First-principles data

r2SCAN with HSE06 band edges run on O₉Si₃SnSr (space group P6̄c2, hexagonal), substitutional N impurity at the O site, 6k site at (0.42, 0.29, 0.25), growth conditions most favorable to the defect (remark: further charges may be stable) finished: defect formation energy ΔHD,q (q = 0, EF = EV) = 3.24 eV, defect formation energy ΔHD,q (q = -1, EF = EV) = 6.02 eV
r2SCAN+rVV10 with HSE06 band edges run on Cu6NbVTe8 (space group P-42m), Co on Nb's site, in the growth that favours it most (remark: further charges may be stable) finished: defect formation energy ΔHD,q (q = -1, EF = EV) = 1.58 eV, defect formation energy ΔHD,q (q = -2, EF = EV) = 2.84 eV, defect formation energy ΔHD,q (q = -3, EF = EV) = 4.63 eV